Simulation summary

crystal, space group, method, result
Tm₃ZnN, "Pnma, no. 62", DFT (r2SCAN), ρ_calc 9.83 g/cm3; formation energy ΔEcp relative to the most competing phases -20 meV per atom; density of states at the Fermi energy 0.10 per eV per atom
Cd(SH)Br, "P6₃mc, no. 186", r2SCAN+rVV10, ρ_calc 4.34 g/cm3; formation energy ΔEcp relative to the most competing phases 13 meV per atom; E_coh 2.70 eV/atom